Compound; Space group; Case; expt.; Theory; Remark; Result
GaIn₄As₃Bi₂; R3m; same cell size and shape as GaIn₄As₃Sb₂; -; PET-MAD-S 1.6 (machine-learned potential); -; minimum optical phonon frequency ω_min at the Γ point (imaginary modes negative) 23.64 cm⁻¹
TiNbO4; I-4m2; +2% uniaxial strain along [001]; -; SevenNet-0 (machine-learned potential); without LO-TO splitting; top zone-centre optical mode 474 cm⁻¹
NiAl₇; Fm3̄m; same cell size and shape as TiAl₇; -; r2SCAN; -; theoretical bandgap energy 0.00 eV
La₅Ta₂O₁₂; C2/m; -; -; LDA; doubtful: a missing or small moment may come from starting with too little spin, or none; density of states N(E) averaged over approximately EF ± 0.4 eV 0.100 states/eV per atom
B₄P₂NSb; P4̄m2; -; -; HISS; doubtful; theoretical lowest direct bandgap 0.662 eV
Sr₂PtSe; R3̄m; -; -; PBEsol; -; "hole eff. mass (directional harmonic avg.) 0.261 m_0; shear modulus (VRH average) 24.64 GPa; Hill-averaged Young's modulus 62.93 GPa; elastic constant C11 77.26 GPa; elastic constant C12 26.16 GPa"
Ba₂SrCaC₄O₁₂; Pm; -; -; PBEsol; doubtful; hole eff. mass (directional harmonic avg.) 2.518 m_0
CaLaIr2Sn2; P4mm; -; -; optB88-vdW; -; theoretical bandgap energy 0.00 eV
KClF₂; R3̄m; -; -; AFQMC; -; cohesive energy per atom 2.712 eV per atom
ZrSi₃C₄; Amm2; -; -; PBEsol; -; theoretical lowest direct bandgap 1.532 eV
NaLiZnGeSe₄; Pc; -; -; PBEsol; -; ε(0) 8.7
Ta4CN3; P2/m; -; -; r2SCAN; -; "density ρ 15.10 g cm⁻³; mean nearest-neighbor separation 2.201 Å; cell parameter a 5.164 Å; cell length b 2.985 Å; lattice parameter c 5.547 Å; interaxial angle β in the conventional cell 90.04 °"
CdZn₂In₂O₆; R3m; at a pressure of 5 GPa; -; PBEsol; -; atomic volume 13.0 Å³/atom
EuLaZn3In; P3m1; -; -; HSE03; -; minimum optical phonon frequency ω_min at the Γ point (imaginary modes negative) 57.66 cm⁻¹
Ag₂HgSnS₂Se₂; Fmm2; -; -; PET-OMAD-S (machine-learned potential); -; atomic volume 25.6 Å³/atom
Pb3Sn2S3Se2; R3m; at 2 GPa; -; revPBE0; -; atomic volume 26.6 Å³/atom
Ag₂Te₂Se; C2/m; strained +1.2% in shear between [100] and [010]; -; PBEsol; without LO-TO splitting; top zone-centre optical mode 169 cm⁻¹
Y2ScInN4; Cmmm; -2% uniaxial strain along [010]; -; SevenNet-l3i5 (machine-learned potential); -; "strain energy per atom 3.353 meV/atom; uniaxial stress (tension positive) -4.048 GPa"
Sr4SiGeO8; F222; -; -; HSE06; -; atomic volume 15.6 Å³/atom
Sc₆P₃TeSe₂; C2/m; -; -; r2SCAN; -; atomic volume 20.4 Å³/atom
LiZn2ScSe4; I-42m; at 1.5 GPa; -; PBEsol; -; "minimum optical phonon frequency ω_min at the Γ point (imaginary modes negative) 57.97 cm⁻¹; mean high-frequency relative permittivity 6.491; directionally averaged long-wavelength refractive index 2.548; birefringence Δn (ne − no) 0.074"
Ru₄Ni₂AlIn₅; I4/mmm; -; -; MACE-MPA-0 (machine-learned potential); -; "shear modulus (VRH average) 63.28 GPa; Hill-averaged Young's modulus 165.5 GPa; elastic constant C11 244.2 GPa; elastic constant C12 73.03 GPa; elastic constant C13 114.7 GPa; elastic constant C33 195.5 GPa"
SrLiSF; P4/nmm; -; -; r²SCAN+SOC; -; E_form -2.79 eV per atom
Sr₂PdSe; R3̄m; -; -; PBEsol; -; E_form -1.14 eV per atom
ordered Si₀.₇₅Ge₀.₂₅S₂; I4̄2m; -; -; HSE06+D3(BJ); -; "hole eff. mass (directional harmonic avg.) 0.887 m_0; shear modulus (VRH average) 23.57 GPa; Hill-averaged Young's modulus 58.87 GPa; maximum phonon frequency at Γ (simulation cell) 655.8 cm⁻¹; formation energy referenced to the P42/nmc phases of GeS₂ and SiS₂ -0.519 meV/atom; Poisson's ratio (Hill) 0.249"
CsNdO2; R-3m; at 8 GPa; -; SevenNet-0+D3(BJ) (machine-learned potential); without LO-TO splitting; top zone-centre optical mode 465 cm⁻¹
BaSrLa₂Au₈; Immm; -; -; r2SCAN; -; "cell parameter a 4.717 Å; cell length b 8.402 Å; lattice parameter c 15.63 Å; density ρ 11.15 g cm⁻³; mean nearest-neighbor separation 2.958 Å"
Nb2TiSnS8; P-1; +3% uniaxial strain along [001]; -; r²SCAN+D3(BJ); -; "largest S–ligand distance in the first coordination shell 2.594 Å; mean strain normal to the load axis -0.581 %"
MoCu; Pmmn; on the lattice of TaCu; -; SCAN+rVV10; -; "density of states N(E) averaged over approximately EF ± 0.2 eV 0.721 states/eV per atom; Fermi velocity averaged over the Fermi surface 3.814 10⁵ m/s"
BiAlO₂S; P4mm; -; -; r²SCAN+D3(BJ); -; average electron effective mass 0.40 m_0
greenockite (cadmium sulphide); -; +4.5% (0001) biaxial strain; unstrained CdS (P63mc): band gap = 2.4 eV (bulk); HSE06; -; theoretical lowest direct bandgap 2.008 eV
CaBeAsH; P3m1; -; -; MACE-MPA-0 (machine-learned potential); -; atomic volume 14.8 Å³/atom